Computed values

Task: estimate the HSE06 result for Cl1 In1 O3 Sr2 in No. 129.
Answer: theoretical minimum vertical band gap 4.522 eV